## K3AgSnS4 in P2/c
r2SCAN results
volume: 31 Å³/atom